{"formula": "CsBe₂BO₃F₂", "sg": "No. 155", "case": "neutral vacant B site, 36-atom cell", "xc": "rSCAN", "total magnetic moment per cell [μ_B]": 3, "maximum spin magnetic moment on a single atom [μ_B]": 0.755}
{"formula": "NaBaCeAsO₆", "sg": "No. 216", "case": "neutral Na on the Ce site, 40-atom cell", "xc": "TPSS", "remark": "doubtful: the moment doesn't fit the electron count, so bands are partly filled on this k-mesh", "total magnetic moment per cell [μ_B]": 2.473, "maximum spin magnetic moment on a single atom [μ_B]": 0.207}
{"formula": "Al₄P₃As", "sg": "No. 160", "case": "Se dopant on a P site (site 2 of 3), 1 in 12", "xc": "PBE+D4", "remark": "doubtful", "total magnetic moment per cell [μ_B]": 0.333, "maximum spin magnetic moment on a single atom [μ_B]": 0.062}
{"formula": "Ge₇Si₉", "sg": "No. 156", "case": "P dopant on a Si site (site 4 of 9), 1 in 27", "xc": "DFT-PBEsol", "remark": "doubtful", "total magnetic moment per cell [μ_B]": 0.496, "maximum spin magnetic moment on a single atom [μ_B]": 0.023}
{"formula": "GaAlAs₂", "sg": "No. 156", "case": "neutral vacant Al site (site 2 of 3), 48-atom cell", "xc": "DFT-PBE", "remark": "doubtful: the moment doesn't fit the electron count, so bands are partly filled on this k-mesh", "total magnetic moment per cell [μ_B]": 0.714, "maximum spin magnetic moment on a single atom [μ_B]": 0.116}
{"formula": "Mg₃Zn₃TeSe₅", "sg": "No. 157", "case": "Sb dopant on a Se site (next to 1 Mg and 3 Zn), 20% Sb", "xc": "DFT-r2SCAN", "remark": "doubtful: the moment doesn't fit the electron count, so bands are partly filled on this k-mesh", "total magnetic moment per cell [μ_B]": 0.571, "maximum spin magnetic moment on a single atom [μ_B]": 0.127}
{"formula": "tetragonal lead titanium oxide", "sg": "No. 99", "case": "N dopant on an O site (1-fold site), under +0.5% of biaxial strain in the (001) plane, 5.56% N", "xc": "DFT-PBE", "remark": "doubtful", "total magnetic moment per cell [μ_B]": 0.412, "maximum spin magnetic moment on a single atom [μ_B]": 0.162}
{"formula": "Si₂C₃", "sg": "No. 119", "case": "B dopant on a C site (site 4 of 4), 16.7% B", "xc": "DFT (LDA)", "remark": "doubtful", "total magnetic moment per cell [μ_B]": 0.113, "maximum spin magnetic moment on a single atom [μ_B]": 0.071}
{"formula": "SnGeO4", "sg": "I-4m2", "case": "Bi substituting for Sn, 1 in 5", "xc": "DFT-PBEsol", "remark": "doubtful: the moment doesn't fit the electron count, so bands are partly filled on this k-mesh", "total magnetic moment per cell [μ_B]": 0.545, "maximum spin magnetic moment on a single atom [μ_B]": 0.112}
{"formula": "Sn₃SSe₅", "sg": "No. 156", "case": "As dopant on a Se site (site 5 of 5), 1 in 20", "xc": "PBE+D3(BJ)", "remark": "doubtful: the moment doesn't fit the electron count, so bands are partly filled on this k-mesh", "total magnetic moment per cell [μ_B]": 0.779, "maximum spin magnetic moment on a single atom [μ_B]": 0.144}
{"formula": "Ga₂PAs", "sg": "No. 160", "case": "neutral Ga on the P site (site 2 of 2), 32-atom cell", "xc": "rSCAN", "total magnetic moment per cell [μ_B]": 0.084, "maximum spin magnetic moment on a single atom [μ_B]": 0.010}
{"formula": "Mo₂S₃Te", "sg": "No. 156", "case": "neutral vacant S site (site 3 of 3), 24-atom cell", "xc": "DFT (LDA)", "remark": "doubtful", "total magnetic moment per cell [μ_B]": 0.000}